Task: estimate the HSE06 result for Li2Sn3PbCl10 (space group P1) (remark: doubtful: it includes the strain energy of another functional's geometry).
Answer: energy of mixing from LiSn2Cl5 and LiPb2Cl5 in the P1 structure -0.235 meV/atom

Task: estimate the LDA result for Li2SnPb3Cl10 (space group P1) (remark: doubtful: it includes the strain energy of another functional's geometry).
Answer: energy of mixing from LiSn2Cl5 and LiPb2Cl5 in the P1 structure 1.225 meV/atom